Simulation summary

Crystal & Space group & Theory & Debye temperature from elastic constants [K] \\
\hline
Ag$_{2}$I$_{4}$LiNa & I$\bar{4}$2m & PET-MAD-S 1.6 (machine-learned potential) & 92.86 \\
Cs$_{2}$I$_{4}$InK & P2/m & GGA-PBEsol & 104.8 \\
GaI$_{4}$Li$_{3}$ & I4/mmm & LDA & 196.0 \\
Si$_{9}$Sn & Imm2 & GGA-PBEsol & 519.0 \\
Co$_{2}$Fe$_{3}$Zr & Imm2 & MACE-MPA-0 (machine-learned potential) & 412.6 \\
CuMgNiSn & F$\bar{4}$3m & GGA-PBEsol & 324.4 \\
CuMgZn$_{2}$ & I4/mmm & GGA-PBEsol & 276.6 \\
ClN$_{2}$Sr$_{2}$ & C2/c & HSE06 & 317.7 \\
AsBrSr$_{2}$ & R$\bar{3}$m & WC & 224.8 \\
BaIrGe2 & R-3m & LDA & 233.6 \\
HfNiRuSc & F$\bar{4}$3m & GGA-PBEsol & 321.1 \\
Cu$_{2}$NiPt & I4/mmm & PET-OMat-S (machine-learned potential) & 303.4 \\